Simulation summary

DFT (r2SCAN) run on Ca4Ag3Zn (space group Pmm2) finished: E_surf for the lowest-energy termination of the most easily formed face = 0.65 J/m^2
DD-RSH-CAM run on BiS3Sb (space group Pnma, #62) finished: bandgap calculated with the DD-RSH-CAM functional = 1.51 eV